DFT results

| crystal | theory | remark | result |
|---|---|---|---|
| Fd-3m C(110) on Pnma YF3(010) | r2SCAN+rVV10 | - | work of separation 0.327 J/m²; minimum distance across the interface d_min 2.68 angstrom; dipole-induced potential shift at the interface -0.0667 eV |
| P-4m2 HgCdTe2(001) [zincblende (100)] on P-3m1 SrMg2Sb2(10-11) | r2SCAN+rVV10 | - | work of separation 0.507 J/m²; minimum distance across the interface d_min 2.81 angstrom; dipole-induced potential shift at the interface 0.787 eV |
| cubic GeTe (111) covered by RbYS2 (0001) | r2SCAN+rVV10 | - | work of separation 0.518 J/m²; minimum distance across the interface d_min 3.51 angstrom; dipole-induced potential shift at the interface -2.73 eV |
| SrMg (110) covered by Na (110) | r2SCAN+rVV10 | - | work of separation 0.761 J/m²; minimum distance across the interface d_min 3.45 angstrom; contact potential across the interface -0.0341 eV |
| rhombohedral MoS2 (0001) covered by Ta2N (0001) | r2SCAN+rVV10 | this method failed a lab check: work of separation | work of separation 3.11 J/m² |
| SnO2 (100) covered by Ca2Sn (100) | r2SCAN+rVV10 | - | work of separation 1.68 J/m²; minimum distance across the interface d_min 2.17 angstrom; dipole-induced potential shift at the interface -3.28 eV |
| Ca2SnO4 (010) covered by cubic GaN (111)A | r2SCAN+rVV10 | - | work of separation 2.49 J/m²; minimum distance across the interface d_min 1.86 angstrom; dipole-induced potential shift at the interface 0.810 eV |
| Ba3V2O8 (0001) covered by TiN (100) | r2SCAN+rVV10 | this method failed a lab check: work of separation | work of separation 0.415 J/m² |